Simulation summary

r²SCAN molecular dynamics gives the recoil ejection of In from the surface of amorphous InGaZnO4 after 7.7 per nm² O-to-2 F replacements on the bare surface (out-of-plane outward kick to In, surface bonds 2 In-O and 4 In-F, 1.78 Å below the highest atom, 1.16 nm² cell, T 0 K) (remark: not checked against measurements; may be off, as the trajectory didn't conserve energy well; a learned potential made the glass) an outward E_kin of InF3 after escape (estimate for 8.822 eV recoil) of 0.35 eV.